Calculated properties

With LDA, we obtain for the orthorhombic ordered Hg0.8Zn0.2Te(100) surface (Imm2) (4.5 Å film) an EA of 3.75 eV. Calculations on the (11-20) surface of Pb4SnSeTe4 (R3m) (4.6 Å film) with SCAN (remark: doubtful: it includes the strain energy of another functional's geometry) yield a specific surface energy of 0.21 J/m². Calculations on the monoclinic Al3NPSb(010) surface (Cm) (7.3 Å film) with r2SCAN yield a specific surface energy of 0.56 J/m². With PBE, we obtain for a (11-20)-oriented film of NaCrSe2 (about 8 Å thick (on the ordered crystal's own axes), with Hg for the outermost Na) an ionisation energy of 5.10 eV. Calculations on the indium(III) nitride(10-10) surface (6.1 Å film) with r2SCAN yield a specific surface energy of 1.34 J/m². With vdW-DF-cx, we obtain for a neutral vacancy on the C sublattice (V_C) in trigonal WMoCSi (P3m1) (36-atom cell, from the pure elements) (remark: doubtful: it includes the strain energy of another functional's geometry) a formation energy E_f of 1.97 eV. With PBE, we obtain for the (11-20) surface of Si2GeSn (P3m1) (8.1 Å film, hydrogen-capped) an ionisation energy of 4.65 eV. With PBE, we obtain for Co2PtAl (Pmmm) a density of states N(E) averaged over approximately EF ± 0.2 eV of 1.173 states/eV per atom, a ⟨vF⟩ of 2.306 10⁵ m/s, a spin polarisation near the Fermi level of -66.23 % and a largest on-site spin moment of 1.200 μB.